Calculated properties

ZnCu (Pm-3m, #221), fully relaxed (112)[-1-11] shear deformation | r2SCAN | min. Cu-Cu distance at max. stress (neighbors defined at zero strain): 2.86 angstrom | max. Cu-Cu interatomic distance at max. stress (zero-strain neighbor list): 3.03 angstrom | min. Zn-Zn distance at max. stress (neighbors defined at zero strain): 2.86 angstrom | max. Zn-Zn interatomic distance at max. stress (zero-strain neighbor list): 3.03 angstrom | min. Cu-Zn distance at max. stress (neighbors defined at zero strain): 2.53 angstrom | longest Cu-Zn distance at maximum stress among pairs that are neighbours in the undeformed lattice: 2.53 angstrom